Crystal & Symmetry & System & Theory & W_adh with Ru(0001) (DFT, r²SCAN) [J m-2] & r2SCAN wetting ratio with Ru(0001) \\
\hline
ScNi4Al & P-6m2, hexagonal & partner: Ru(0001) & DFT-r2SCAN & 3.72 & 0.66 \\